Calculated properties

Crystal; Symmetry; System; Method; Remark; Result
hexagonal Sn2Al3PtCa3; #189; -; PET-OMAD-S (machine-learned potential); -; bulk elastic modulus 63 GPa
tetragonal In5N4Sb; #82; -; PET-OMat-S (machine-learned potential); -; volume per atom 19.0 Å^3/atom
tetragonal Pd2NiTi; #123; under 3 GPa; GGA-PBEsol; -; lowest zone-centre optic mode frequency (negative when imaginary) 138.7 cm^-1
rhombohedral ordered In0.2Al0.8P0.8As0.2; #160; -; PET-MAD-S 1.6+D3(BJ) (machine-learned potential); -; "polycrystalline shear modulus in the Voigt-Reuss-Hill approximation 41.41 GPa; aggregate Young's modulus Y (VRH) 105.1 GPa; C11 138.7 GPa; C12 48.34 GPa; C13 39.12 GPa; C33 152.4 GPa"
monoclinic NiPtS4; #10; -; rVV10; without LO-TO splitting; top zone-centre optical mode 334 cm^-1
tetragonal PdPt3; #139; +1.5% (001) biaxial strain; HSE06 hybrid DFT; -; lowest zone-centre optic mode frequency (negative when imaginary) 60.37 cm^-1
AgZn5; P-62m; -; HSE06 hybrid DFT; -; ΔHf -0.05 eV per atom
tetragonal ordered Sn0.125Ge0.125Si0.75; #111; -2.4% (001) biaxial strain; GFN1-xTB (tight binding); -; "energy difference ΔE with respect to the unstrained lattice 10.49 meV per atom; direction-averaged in-plane stress σip (positive for tension) -3.084 GPa"